Computed values

When hexagonal KScO$_2$ in P6$_3$/mmc, #194 is calculated with MACE-MPA-0 (machine-learned potential), the volume is 14.2 Å3/atom.
When orthorhombic MgCdInBi in Pmmm, #47 is calculated with SevenNet-0 (machine-learned potential), the volume is 26.8 Å3/atom.